DFT results

Compound; Space group; Case; Method; HSE06 hole DOS mass [m_0]
AgMgBeAlTe4; Pc; carriers: holes; HSE06 with spin-orbit coupling where it matters, at 300 K; 0.56